free-standing HfO2 slab (parent phase: polar orthorhombic Pca21, orientation: (001), cation layers: 6), polar axis [001], 2 HF added to each side of the 26 Å² surface cell, positive and negative refer to the as-cut polarization by HSE06 on r2SCAN+rVV10 geometries (remark: not checked against measurements) → energy of the crystal that it was cut from relative to the bulk monoclinic (P21/c) phase 72.4 meV per cation
unsupported 8-cation-layer ZrO2 (101) slab cleaved from the centrosymmetric orthorhombic Pbcn phase, top and bottom surfaces each with 2 H2O added per 41 Å², Miller indices of the 5.0 × 5.6 × 5.2 Å cell by r2SCAN on r2SCAN+rVV10 geometries (remark: not checked against measurements) → energy of the crystal that it was cut from relative to the bulk monoclinic (P21/c) phase 125.9 meV per cation
free-standing Hf0.5Zr0.5O2 slab (parent phase: polar orthorhombic Pca21, orientation: (010), cation layers: 2), c-axis polarization, alternating hafnium and zirconium planes, uncovered surfaces by LDA on r2SCAN+rVV10 geometries (remark: not checked against measurements) → energy of the crystal that it was cut from relative to the bulk monoclinic (P21/c) phase 43.3 meV per cation